First-principles data

Calculations on Ba2Pu2O7 (Imma) with DFT-r2SCAN yield an electron density of states mass of 19 m_e, an effective density of conduction states at 300 K of 2.1e+21 per cm³, a distance to the next conduction band of its spin of 0.05 eV, a hole mass of 8.3 m_e, a hole density of states mass of 7.8 m_e and an effective density of valence states at 300 K of 5.5e+20 per cm³. With DFT-r2SCAN, we obtain for BaAg2O4 (I41/a) a field gradient Vzz (O) of -13.6 ×10²¹ V/m², a field gradient's asymmetry (O) of 0.78, a quadrupole coupling size (O) of 8.44 MHz and a highest NQR line (O) of 2.31 MHz. Calculations on BaSrCu4V4O16 (I-42d) with DFT-r2SCAN yield an electron mass (in the ab plane) of 40 m_e and an electron mass (along c) of 13 m_e. Calculations on Hf3NiAl2C (Fd-3m) with DFT-r2SCAN yield a states at the Fermi level per eV per atom of its element (Hf 5d) of 0.74, a states at the Fermi level per eV per atom of its element (Ni 3d) of 0.28, a states at the Fermi level per eV per atom of its element (Al 3p) of 0.28 and a states at the Fermi level per eV per atom of its element (C 2p) of 0.092. With DFT-r2SCAN, we obtain for Na3Ce2HfS6 (C2/m) a field gradient Vzz (Hf) of -5.72 ×10²¹ V/m², a field gradient's asymmetry (Hf) of 0.16, a quadrupole coupling size (Hf) of 466 MHz and a highest NQR line (Hf) of 99.7 MHz. With DFT-r2SCAN, we obtain for Ba4SrAg (P21/m) a states at the Fermi level of 0.77 per eV per atom. Calculations on EuGd2O4 (Fd-3m) with DFT-r2SCAN yield a mean Bader charge (Eu) of 1.59 e, a mean Bader charge (Gd) of 2.09 e and a mean Bader charge (O) of -1.44 e. Calculations on Mg2PtAl3 (P63/mmc) with DFT-r2SCAN yield a volume of 16.9 Å³ per atom. With DFT-r2SCAN, we obtain for Sc4MgRu (P4/mmm) a quadrupole coupling size (Ru) of 25.6 MHz and a highest NQR line (Ru) of 7.67 MHz. With r²SCAN + SOC, we obtain for C13H13N3O (Pc) a valence spin splitting of 0.00 meV and a conduction spin splitting of 0.00 meV. Calculations on Sr2CoTiO6 (P4/mmm) with r²SCAN+U yield an electrons per atom (filled shells, Co 3d) of 6.7, a band centre from the Fermi level (filled shells, Co 3d) of -5.37 eV, an electrons per atom (filled shells, Ti 3d) of 1.9, a band centre from the Fermi level (filled shells, Ti 3d) of -3.76 eV, an electrons per atom (filled shells, O 2p) of 5.1 and a band centre from the Fermi level (filled shells, O 2p) of -2.63 eV. With DFT-r2SCAN, we obtain for CuBeCr4Se8 (F-43m) a net magnetic moment of 0.80 μB per atom.